Simulation summary

r2SCAN meta-GGA predicts that monoclinic GeSc2S4 [C2/m, #12] has a formation energy from the elements of -1.6 eV/atom.